DFT results

HfSnPt2S8 (space group #8), In(Sn), 1 in 4 by HSE06+D3(BJ) → computed largest gap near EF 1.407 eV, computed gap between the highest occupied and lowest unoccupied levels 0.000 eV
Co8FeRu5Ni2 (space group #121) by HSE (remark: doubtful: it includes the strain energy of another functional's geometry) → energy of mixing ΔE_mix (reference states: Co4Fe3Ni and Co4Ru3Ni, both in space group P-4m2) 22.20 meV atom⁻¹